DFT results

Crystal & Theory & Remark & Result \\
\hline
a-Ti$_{0.74}$Nb$_{0.2}$Bi$_{0.06}$O$_{x}$ & r2SCAN+rVV10 & a learned potential made the glass & mass density 4.397 g/cm3; Young's modulus E 110 GPa; average number of nearest neighbors per cation 5.74; mean bond length 1.981 Å; energy of formation from the elements -3.10 eV/atom \\
a-La$_{0.5}$Ta$_{0.26}$Nb$_{0.24}$O$_{x}$ & r2SCAN+rVV10 & a learned potential made the glass & mass density 6.456 g/cm3; Young's modulus E 81.2 GPa; average number of nearest neighbors per cation 6.62; mean bond length 2.273 Å; energy of formation from the elements -3.41 eV/atom \\
a-Ge–Te–Se (44 at.% Ge, 50 at.% Te and 6 at.% Se) & r2SCAN+rVV10 & a learned potential made the glass & mass density 5.465 g/cm3; Young's modulus E 27.8 GPa; average coordination number 2.88; mean bond length 2.684 Å; energy of formation from the elements 0.0361 eV/atom \\
amorphous silicon oxynitride (SiO$_{0.651}$N$_{0.899}$) & r2SCAN+rVV10 & a learned potential made the glass & mass density 2.834 g/cm3; Young's modulus E 182 GPa; average number of nearest neighbors per cation 4.02; mean bond length 1.701 Å; energy of formation from the elements -1.74 eV/atom \\